formula & space group & system & functional & result \\
\hline
CuAu-ordered copper indium disulfide & P-4m2 & In 3d5/2 XPS peak & hybrid DFT (HSE06) & binding energy with respect to the top of the valence band 441.86 eV \\
Ca$_{2}$MgPt$_{2}$ & Immm & - & DFT (r2SCAN) & frequency of the highest phonon mode 322 cm^-1; average phonon frequency 150 cm^-1; Θ$_{D}$ from the first moment of the phonon DOS 287 K; widest phononic band gap 25 cm^-1; zero-point vibrational energy 27.9 meV/atom; c$_{V}$(298 K) 0.239 J g⁻¹ K⁻¹ \\